Compound & Symmetry & System & Functional & Vacuum work function [eV] \\
\hline
orthorhombic Nb$_{5}$B$_{6}$(101) & Cmmm, no. 65 & - & r2SCAN & 4.2 \\
La5Al2 & C2/c & (11-3) surface & r2SCAN & 3.2 \\
tetragonal Mg$_{3}$Ag$_{7}$In$_{2}$(114) & I4/mmm, no. 139 & - & r2SCAN & 4.0 \\
orthorhombic ScPtCd(011) & Cmcm, no. 63 & - & r2SCAN & 3.9 \\
cubic OsIrAl$_{2}$(311) & Fm$\bar{3}$m, no. 225 & - & r2SCAN & 4.6 \\
orthorhombic SrSc$_{2}$Pt$_{3}$(101) & Pnma, no. 62 & - & r2SCAN & 3.2 \\
cubic V$_{2}$WMo(110) & Fm$\bar{3}$m, no. 225 & - & r2SCAN & 4.8 \\
Sc6SbSe5 & C2/m & (10-1) surface & r2SCAN & 3.3 \\
tetragonal La$_{4}$Zn$_{2}$O(112) & I4/mmm, no. 139 & - & r²SCAN+rVV10 & 3.3 \\
orthorhombic K$_{3}$In$_{2}$Te$_{4}$(121) & Pnnm, no. 58 & - & r2SCAN & 4.4 \\
orthorhombic Li$_{3}$Sr$_{2}$Ge$_{5}$(101) & Ibam, no. 72 & - & r2SCAN & 3.5 \\
Ti3ON & C2/m & (131) surface & r2SCAN & 3.0 \\